At the DFT-r2SCAN level, Mg2GeO4 [Fd-3m] (at 5 GPa) shows a mh* (harmonic average over directions) of 0.951 m0. At the r²SCAN+D3(BJ) level, orthorhombic Pb2Cd2SSe2Te [Amm2] (remark: doubtful) shows a mh* (harmonic average over directions) of 0.663 m0.